Simulation summary

An O atom (in HOZn; bonded to H and Zn, and to Zn of the surface) of the adsorbed product of the step O-ZnMe* + H2O → O-Zn(OH)* + CH4 (earlier: ZnMe2 binds at O-H and loses Me as CH4) on hydroxylated wurtzite ZnO(0001), with 5.6 bridging OH per nm² (coverage 0.92 per nm²) was studied in r²SCAN ΔSCF on r²SCAN+rVV10 geometries (remark: its lab check passed, but had no case like this; the slab has an unscreened polarization field; the product may have lower forms), where its screening component of the substrate-referenced oxygen 1s binding-energy shift equals 1.09 eV.